Computed values

Within PET-MAD-S 1.6+D3(BJ) (machine-learned potential), PtSiTi(0 0 1) (space group Pnma) (11.0 Å film) is found to have a specific surface energy of 2.84 J/m^2.
Within DFT-PBEsol, InN₃Sc₂ (space group C2/m) is found to have a minimum interatomic distance of 2.199 Å.